[MACE-MPA-0 (machine-learned potential)] BaCuSnSb (space group Cmcm): volume = 28 Å3/atom
[HISS] AuCuF6 (space group R-3): volume = 15 Å3/atom